Simulation summary

Q: What does MACE-MPA-0 (machine-learned potential) give for Y2ScAlO6 (P-6m2)?
A: The atomic volume is 13.0 Å³/atom.

Task: estimate the DFT (PBE) result for TiMo3Al2C2 (P3m1).
Answer: mean density of states in a window of roughly ±0.4 eV centred on EF 0.455 states/eV per atom